Computed values

crystal & space group & system & method & remark & result \\
\hline
β-N$_4$Si$_3$ & P6$_3$/m, no. 176 & lead atom occupying a silicon lattice site (PbSi), charge state 0, 1×10²⁰ defects per cm³ & HSE06 (partly with r²SCAN force constants) + T-matrix and Boltzmann transport & the same calculation in r2SCAN missed its lab check; this method makes the pure crystal's conductivity far too high & lattice thermal conductivity at 300 K (perpendicular to c) 41.2 W/(m K); lattice thermal conductivity at 300 K (along c) 79.2 W/(m K) \\
hexagonal GaN & - & cerium atom occupying a gallium lattice site (CeGa), charge state +1, free-carrier scattering neglected, directionally averaged & PBEsol (partly with r²SCAN force constants) + T-matrix and Boltzmann transport & the same calculation in r2SCAN missed its lab check on dopants that give free carriers; the defect's scattering is probably a little low & lattice thermal conductivity at 300 K (1e17 defects/cm³) 223 W/(m K); lattice thermal conductivity at 300 K (1e18 defects/cm³) 211 W/(m K); lattice thermal conductivity at 300 K (1e19 defects/cm³) 168 W/(m K); lattice thermal conductivity at 300 K (1e20 defects/cm³) 83.2 W/(m K); lattice thermal conductivity at 300 K (1e21 defects/cm³) 23.9 W/(m K) \\